| formula | space group | functional | result |
|---|---|---|---|
| geikielite (MgTiO3) | R-3 | r²SCAN | optical permittivity ε_opt 4.38; lowest zone-centre optical mode frequency 227 1/cm; max. Gamma-point phonon frequency (incl. LO/TO splitting) 815 1/cm; average frequency ω_avg of the polar lattice vibrations 328 1/cm |
| Tb2MgTiO6 | P2_1/c, No. 14 | r2SCANh | optical permittivity ε_opt 4.30; lowest zone-centre optical mode frequency 86 1/cm; max. Gamma-point phonon frequency (incl. LO/TO splitting) 718 1/cm |
| La2O2(O2) | C2/m, No. 12 | r2SCANh | optical permittivity ε_opt 3.89; lowest zone-centre optical mode frequency 103 1/cm; max. Gamma-point phonon frequency (incl. LO/TO splitting) 911 1/cm |
| wurtzite-stannite copper cadmium germanium sulfide | - | r2SCANh | optical permittivity ε_opt 6.81; lowest zone-centre optical mode frequency 50 1/cm; max. Gamma-point phonon frequency (incl. LO/TO splitting) 411 1/cm |
| GaSCl | Pca21 | r²SCAN | optical permittivity ε_opt 4.05 |
| Ti2Si2O7 | C2/m, No. 12 | HSE06, on the structure from r2SCAN+rVV10 | optical permittivity ε_opt 3.40 |
| GdInO3 | P63cm | HSE06, on the structure from r2SCAN | optical permittivity ε_opt 3.90 |
| CaBiTaO5 | P2_1/c, No. 14 | r2SCANh | optical permittivity ε_opt 4.94; lowest zone-centre optical mode frequency -118 1/cm; max. Gamma-point phonon frequency (incl. LO/TO splitting) 865 1/cm |